Crystal	Symmetry	System	Theory	¹³C Fermi contact term a [MHz]	¹³C anisotropic hyperfine parameter b (A∥ = a + 2b) [MHz]	Integrated spin magnetization in the atom's Voronoi volume [electrons]
4H-silicon carbide	P6_3mc, No. 186	arsenic–vacancy complex (AsSi–VSi), 4H polytype, charge -1, spin 1, on the quasi-cubic site of Si and the quasi-cubic site of Si, about C1 symmetry, nucleus: C with 3 Si at 1.80 to 1.81 Å, 3.34 Å from the atom with the most spin	DD-PBE0 on HSE06 geometries	40.0	10.5	0.240